Simulation summary

Hf3TiC4 (space group P4/mmm)
functional: PBEsol
energy of formation: -0.94 eV/atom

Ti₃In (space group No. 139), under uniaxial strain of +2% in the [001] direction
functional: PBEsol
density of states within about 0.2 eV of the Fermi level: 0.959 states/eV per atom
mean Fermi velocity: 2.430 10⁵ m/s
energy relative to the unstrained cell: 2.855 meV/atom
uniaxial stress, positive in tension: 2.515 GPa

CaPdIn5 (space group P4/mmm)
functional: PBEsol
elastic constant C33: 96.22 GPa
elastic constant C44: 24.87 GPa
Poisson's ratio (Hill average): 0.298
longitudinal speed of sound in a polycrystal: 3.597 km/s
transverse speed of sound in a polycrystal: 1.928 km/s
elastic Debye temperature: 224.9 K

Sr2LaNbO6 (space group I4/m)
functional: PBEsol
energy relative to the R-3 structure: 28.16 meV/atom

ordered GaAs₀.₇₅Sb₀.₂₅ (space group No. 160)
functional: GFN1-xTB (tight binding)
remark: without LO-TO splitting
top optical phonon: 240 cm-1

ScGaAlN₃ (space group No. 107)
functional: PBEsol
elastic Debye temperature: 842.6 K

Na₂HgSe₂ (space group No. 139), biaxially strained by +0.8% in the (001) plane
functional: r²SCAN
theoretical smallest direct gap: 1.831 eV

In₂Al₂PAs₃ (space group No. 115), biaxially strained by +2% in the (110) plane
functional: HSE12
theoretical band gap: 1.70 eV

C₅N₄ (space group No. 161), under 2 GPa pressure
functional: r²SCAN+D4
volume: 12.5 Å³/atom

Ta₂AlW₆Ti₃ (space group No. 44)
functional: MACE-MPA-0 (machine-learned potential)
energy of formation: -0.06 eV/atom

MgInGa4O8 (space group F-43m)
functional: r²SCAN
volume: 11.2 Å³/atom

Sc3Ga (space group Pm-3m)
functional: LDA
bulk modulus: 75 GPa